- Zr7As4 [P-1], As_i (q = 0), 44-site supercell: GGA-PBEsol density of states within about 0.4 eV of the Fermi level 0.627 states/eV per atom
- Cu2HgGeSe2Te2 [Fmm2], (110) surface, 8.9 Å thick film: r2SCAN+SOC electron affinity 4.8 eV
- InSeF [C2/m]: PET-MAD-S 1.6+D3(BJ) (machine-learned potential) volume 21 Å³ per atom
- Ti2Mo2Rh [I4/mmm]: BEEF-vdW (remark: doubtful: it includes the strain energy of another functional's geometry) formation energy -0.5 eV per atom
- HfSnTe4 [P3m1], Bi_Te (site 3 of 4), substituted fraction x = 1/16: rev-vdW-DF2 density of states within about 0.4 eV of the Fermi level 0.484 states/eV per atom
- PdFe4Ni2 [P-1]: MACE-MPA-0 (machine-learned potential) elastic Debye temperature 356.1 K
- V3Mn2Co [P4/mmm], neutral Mn-on-Co antisite, 24-atom cell, from the pure elements: GGA-PBEsol formation energy -0.5 eV
- ordered Cs0.5K0.25Rb0.25Mg0.5Cd0.5Sb [Fmm2]: MACE-MPA-0 (machine-learned potential) formation energy -0.5 eV per atom
- PtPd2Ni9 [P4/mmm], Ga_Pt, substituted fraction x = 1/4: GGA-PBEsol density of states within about 0.4 eV of the Fermi level 1.463 states/eV per atom, spin polarisation near the Fermi level -57.60 %, net spin moment of the cell 26.43 μB, largest spin moment on one atom 0.725 μB
- rubidium tetracyanoborate [I4_1/a], C_B (q = 0), 40-site supercell: r²SCAN mean outward shift of the defect site's first shell of neighbours -0.091 Å, largest shift of a host atom 0.236 Å
- CoAu8 [I4/mmm], (100) surface, 17.4 Å film: GGA-PBEsol (remark: not the ground state) work function 5.1 eV
- Mg3Y3PtPd2 [P-62m], (10-10) surface, 12.6 Å thick film: r2SCAN+SOC (remark: doubtful: it includes the strain energy of another functional's geometry) surface energy 1.2 J/m²
- ordered Mg0.25Zn0.75Se [P-43m], Vac_Zn (q = 0), 32-site supercell: r2SCAN+rVV10 (remark: doubtful: the moment doesn't fit the electron count, so bands are partly filled on this k-mesh) net spin moment of the cell 0.918 μB, largest spin moment on one atom 0.119 μB
- Ni7Al3 [C2/m]: r²SCAN density of states within about 0.2 eV of the Fermi level 0.739 states/eV per atom
- CdSn3Se4 [P4/mmm]: HSE06 (remark: doubtful: it includes the strain energy of another functional's geometry) formation energy -0.4 eV per atom
- Li2TeI6 [R-3], nanosheet, 2-layer stack: r2SCAN+D3(BJ) electron affinity 4.3 eV
- USiS [P4/nmm], (100) surface, 3.7 Å thick film: LDA density of states within about 0.2 eV of the Fermi level 1.896 states/eV per atom, spin polarisation near the Fermi level 75.18 %, largest spin moment on one atom 1.915 μB
- ordered Mg0.5Zn0.5Te [Pnma]: HSE06 lattice constant a 11.28 Å, lattice constant b 4.477 Å, lattice constant c 11.57 Å, density 3.920 g/cm³, mean distance to the nearest neighbour 2.679 Å, shortest distance between two atoms 2.627 Å
- Ba2AgZn4Al3 [P-4m2], Li_Ag, substituted fraction x = 1/4: r2SCAN+rVV10 density of states within about 0.4 eV of the Fermi level 0.470 states/eV per atom
- A15 V3Co, Pb_V, substituted fraction x = 1/24: HSE06 substitution energy 2.4 eV
- Co3Zn2Ge2 [R-3m], (0001) surface, 19.3 Å thick film: MACE-MPA-0 (machine-learned potential) surface energy 1.4 J/m²
- La3Cu [Imm2], (100) surface, 7.2 Å thick film: GGA-PBEsol surface energy 1.0 J/m²
- BaCa2Mg [P4/mmm], (110) surface, 8.3 Å film: HSE06 theoretical band gap 0.0 eV
- CaTlSCl [R3m], nanosheet, 2-layer stack: HSE06 theoretical smallest direct gap 1.791 eV, hole mass (harmonic mean over directions) 5.428 m_e